Ge2N2O [Cmc21], Se replacing N (Se_N), 1 out of 16 by vdW-DF3-opt1 (remark: doubtful: it includes the strain energy of another functional's geometry) → substitutional energy 2.83 eV
Ti6AuAs2 [P31m], neutral missing As atom (V_As), 27-atom supercell, referenced to the pure elements by HSE06 (remark: doubtful: it includes the strain energy of another functional's geometry) → formation energy 5.23 eV
Ag5Cu3 [P4mm], Zn replacing Cu (Zn_Cu) (site 1 of 3), 1 out of 12 by PBEsol → substitutional energy -0.41 eV
ordered Mg0.5Hg0.5S [I-42d], neutral missing Hg atom (V_Hg), 40-atom simulation cell by r2SCAN → cell spin magnetic moment 2 Bohr magnetons, maximum site-projected spin moment 0.245 Bohr magnetons
Hf5In3, film with its surfaces parallel to the (110) planes, t_film ≈ 11 Å, surface ∥ parent {100}_cubic, outermost In → Ga by HSE06 → electron work function 3.83 eV
CrPO5, N replacing P (N_P) in a sheet, 1 out of 4 by mBEEF → electron affinity χ 6.28 eV
Ba2AgCu [Pmc21], Sr replacing Ba (Sr_Ba) (next to 4 Ag and 3 Cu), 1 out of 16 by r2SCAN → a-axis lattice constant 4.755 angstrom, b-axis length 6.572 angstrom, lattice parameter c 8.688 angstrom, average distance from the dopant site to its 7 nearest neighbors 3.430 angstrom, relative change in volume per atom -0.690 %
RhNi5Cu6 [P2/m], Al replacing Ni (Al_Ni) (next to 8 Cu and 4 Ni), 1 out of 10 by r2SCAN → substitutional energy -1.63 eV
YPt2Al [R-3m], neutral Al-on-Pt antisite defect (Al_Pt), 32-atom supercell, referenced to the pure elements by optB86b-vdW (remark: doubtful: it includes the strain energy of another functional's geometry) → formation energy 0.90 eV
TaVSi2As2 [P4mm], Cr substituting for V, 1 in 4 by HSE06 → N(E) within ~0.4 eV of EF 0.189 states/eV per atom, spin polarisation in the vicinity of the Fermi level 0.01 %, cell spin magnetic moment 1.581 Bohr magnetons, maximum site-projected spin moment 2.225 Bohr magnetons
RbAu3Si [R3], Ge replacing Si (Ge_Si), 1 out of 7 by r2SCAN → a-axis lattice constant 6.822 angstrom, lattice parameter c 8.789 angstrom, average distance from the dopant site to its 6 nearest neighbors 2.603 angstrom, relative change in volume per atom 0.744 %
Sr3SbBr3 [Pm-3m], Bi replacing Sb (Bi_Sb), 1 out of 4 by PBEsol → substitutional energy 0.42 eV
WTiV2O8 [Cmmm], Fe substituting for V, 1 in 4 by r2SCAN → a-axis lattice constant 6.449 angstrom, b-axis length 6.627 angstrom, lattice parameter c 5.948 angstrom, average distance from the dopant site to its 6 nearest neighbors 2.024 angstrom, relative change in volume per atom 1.073 %
Tl2HgBr4 (001) [C2/m], 22.2 Å thin film by BEEF-vdW → ionization potential (IP) 6.06 eV
ScTeSe4 [C2/m], 2D slab, 1 ML by HSE12s+SOC → electron work function 6.20 eV
Sc4Pd3Zn [P4/mmm] by WC → N(E) within ~0.4 eV of EF 0.753 states/eV per atom
AuGaSe2 [Cc], neutral missing Se atom (V_Se) (site 2 of 2), 32-atom simulation cell by DSH → calculated largest Eg near the Fermi energy 1.581 eV, calculated electronic gap between occupied and empty levels 1.581 eV
Sn3Ge13 [Cm], Si substituting for Sn (site 3 of 3), 1 in 6 by r2SCAN → substitutional energy -0.04 eV
PbSnSeTe [Pmm2] by MS2 → formation energy per atom -0.38 eV atom⁻¹
Zr6B2CS3 [P-1], neutral C-on-B antisite, 36-atom cell, from the pure elements by HSE06 (remark: doubtful: it includes the strain energy of another functional's geometry) → formation energy -0.47 eV
FePtCu (010) [Imm2], 9.1 Å thin film by PBEsol → surface energy γ 2.37 J/m2
MgZn7O8 [I-4m2], Ga substituting for Zn (site 2 of 2), 1 in 14 by PBEsol → spectral reflectance at 589 nm 6.919 %, index of refraction at 589 nm 1.713, absorption index k at 589 nm 0.032, index of refraction at 193 nm 2.041, absorption index k at 193 nm 0.580
BaAg2SiS2Te2 [C2] by r²SCAN+SOC → hole effective mass (harmonic mean over directions) 0.472 m_0
CaScCu2Ga2 (11-20) [P-3m1], 8.6 Å thin film by HSE06 → N(E) within ~0.2 eV of EF 0.458 states/eV per atom